HSE06 at r2SCAN's lattice gives nitrogen incorporated on the oxygen sublattice paired with strontium incorporated on the hafnium sublattice in monoclinic hafnium(IV) oxide (charge +2, at a 3-fold site of O, C1 symmetry, local vibrational mode: the highest of 2, mainly a stretch of O-N) (remark: its lab check passed, but had no case like this) a harmonic wavenumber (96-site cell, one k-point) of 1197 cm-1.